NiRhY4 [C2/c, No. 15] was studied in r2SCAN+rVV10, where its theoretical bandgap energy equals 0.00 eV.